DFT results

1. Ba3SbBO3 [P63/mmc]: r2SCAN+rVV10 in-plane (ab) hole effective mass 4.5 m_e, c-axis hole effective mass 0.27 m_e
2. orthorhombic ZrPbS₃ [Pnma]: r2SCAN effective hole mass parallel to b 0.89 m_e, hole mass along the a-axis 1.0 m_e, c-axis hole effective mass 3.0 m_e
3. rhombohedral Pu₃Tl₂LiO₁₂ [R-3m]: r2SCAN in-plane (ab) hole effective mass 2.4 m_e, c-axis hole effective mass 3.9 m_e
4. monoclinic C₇H₆ClN₃ [P2₁/c]: r2SCAN+rVV10 hole mass along the a-axis 1.5 m_e, effective hole mass parallel to b 2.7 m_e
5. monoclinic RuNaP₂O₇ [C2]: r2SCAN hole effective mass mh* at 5° from [001] 1.9 m_e, effective hole mass parallel to b 4.7 m_e, hole effective mass at 5 degrees from the direction perpendicular to the bc plane 6.2 m_e
6. monoclinic FeK₃O₃ [C2/m]: r2SCAN+U effective hole mass parallel to b 5.5 m_e, hole effective mass at 16 degrees from the direction perpendicular to the bc plane 16 m_e, hole effective mass mh* at 16° from [001] 33 m_e
7. NaCuZrSe2S [Cmcm]: r2SCAN hole mass along the a-axis 0.22 m_e, c-axis hole effective mass 1.1 m_e, effective hole mass parallel to b 4.5 m_e
8. CaGa2Se4 [Cccm]: r2SCAN+rVV10 effective hole mass parallel to b 0.41 m_e, c-axis hole effective mass 0.91 m_e, hole mass along the a-axis 1.1 m_e
9. C36H22F10 [P-1]: r2SCAN+rVV10 hole mass mh at 7 degrees from [101] 2.1 m_e, hole effective mass at 30 degrees from the direction perpendicular to the bc plane 17 m_e
10. Pb2Bi2Te4S [P-3m1]: r2SCAN+rVV10 in-plane (ab) hole effective mass 0.28 m_e, c-axis hole effective mass 1.5 m_e
11. Cs3Zr2I9 [P63/mmc]: r2SCAN+rVV10 in-plane (ab) hole effective mass 2.5 m_e, c-axis hole effective mass 14 m_e
12. trigonal CsRhSe₂O₈ [P-3]: r2SCAN in-plane (ab) hole effective mass 15 m_e
13. monoclinic IrCaF₆ [C2/m]: r2SCAN hole effective mass at 8 degrees from the direction perpendicular to the bc plane 12 m_e, effective hole mass parallel to b 26 m_e, hole effective mass mh* at 8° from [001] 30 m_e
14. tetragonal MoCs₂I₂Cl₄ [I4/mmm]: r2SCAN+U+rVV10 in-plane (ab) hole effective mass 3.1 m_e, c-axis hole effective mass 2.1 m_e
15. tetragonal Ca₂NaSbO [P4/mmm]: r2SCAN in-plane (ab) hole effective mass 0.52 m_e, c-axis hole effective mass 0.14 m_e
16. Rb7H5Se [Cmcm]: r2SCAN+rVV10 hole mass along the a-axis 0.72 m_e